## Nb5GaSn2 (I4/mcm, No. 140), face: (0 0 1)
r2SCAN+rVV10 results
γ_(001) for the most stable termination: 1.51 J/m2
work function Φ of the (001) surface (lowest-energy termination): 4.53 eV